{"compound": "non-crystalline In-Ga oxide of metal composition In:Ga = 1:5", "system": "Ga atom (with a share of the trapped electrons; neighbours O at 1.87, 1.88 and 1.91 Å; nearest metal Ga at 2.38 Å; 4.16 Å from the defect) at interstitial H (charge -1; as a hydroxyl; nearest metals Ga at 2.6 Å, Ga at 2.6 Å, Ga at 2.8 Å, Ga at 2.8 Å and In at 3.0 Å)", "method": "LAK ΔSCF on r2SCAN geometries", "remark": "not checked against measurements; a learned potential made the glass; the structure isn't a minimum in HSE06; metals trap two of the electrons, and in HSE06 such forms are almost never as stable as charge +1; includes a lasting rearrangement of the glass; without the cell's charged background, about 0.2 eV higher per unit of positive charge", "core-level Ga 2p binding-energy shift (relative to its element's mean in the defect-free film) [eV]": -0.43}